Computed values

When NaBiSeTe in P3m1 is calculated with DFT-LDA, the calculated band gap is 0.75 eV.

When zincblende Si₀.₅Ge₀.₅ is calculated with HSE06@PBE, the calculated min. direct gap is 2.499 eV.

We ran GGA-PBE on a sheet of PbBr2 and found that its VBM depth below vacuum is 7.02 eV.

When Cd₃SnS₂Te₂ in P4/mmm (under 0.5 GPa) is calculated with r²SCAN, the density of states within about 0.2 eV of the Fermi energy is 0.137 states/eV per atom.

When NaSrCrO₃ in Cmce is calculated with PBE+U, the max. atomic spin moment m_s is 2.820 μB.

When a sheet of WS2 (-0.75% biaxial strain in its plane) is calculated with MACE-MPA-0 (machine-learned potential), the ΔE vs. the undeformed cell is 1.791 meV atom⁻¹ and the avg. in-plane σ_2D (tension > 0) is -1.339 N/m.

When Zr2SSe3 in P-3m1 (P-3m1 order with 25% unlike pairs) is calculated with DFT-LDA, the calculated band gap is 0.15 eV.

We ran GGA-PBE on V₆SiAs in Pm3̄ and found that its volume is 13.1 A^3/atom.

When Pb₃C₂Ge in Imm2 is calculated with PBE+D3, the softest optical mode frequency at q = 0 (negative if unstable) is 43.58 cm^-1.

We ran AM05 on Hf2Nb2MoC5 in R-3m and found that its density of states within about 0.2 eV of the Fermi energy is 0.323 states/eV per atom.

We ran GGA-PBE on ordered Hf₀.₆Zr₀.₄C in C2/m (uniaxially strained by +1.6% along [001]) and found that its volume is 12.9 A^3/atom.

We ran MACE-MPA-0 (machine-learned potential) on P2O2Te in I4/mmm and found that its formation energy from the elements is -0.22 eV per atom.